First-principles data

CuSi4P3 (space group #8) / DD-r2SCANH with spin-orbit coupling / calculated band gap 0.71 eV
Mg4MnTe5 (space group I-4) / HSE06 / calculated band gap 3.00 eV
Bi2Te3 (bismuth telluride) (space group #165) / HSE06 / calculated band gap 1.14 eV [measured: Bi2Te3 (Sb2Te3 type): band gap = 0.13 eV (single crystal, 290 K, indirect, nearly intrinsic crystal, optical transmission)]
AuI (space group Cmcm) / HSE06 / calculated band gap 1.04 eV
ordered In0.2Ga0.7Al0.1As (space group #1) / G0W0 with spin-orbit coupling / calculated band gap 1.32 eV
BiAgLaSb3O11 (space group #195) / HSE06 / calculated band gap 2.16 eV
Ta2AlGd2RbO10 (space group #14) / HSE06 / calculated band gap 4.95 eV
LaAl2N3 (space group Cmc21) / HSE06 / calculated band gap 2.79 eV
Ba2OsO6 (space group C2/m) / r2SCAN / calculated band gap 1.47 eV
BaCdO2 (barium cadmium oxide) (space group #62) / HSE06 / calculated band gap 2.26 eV
alpha-Bi2O3 / DD-RSH-CAM with spin-orbit coupling / calculated band gap 3.61 eV [measured: band gap = 2.85 eV (α, monoclinic)]
Ba2HgWO6 (space group I4/m) / r2SCAN / calculated band gap 2.36 eV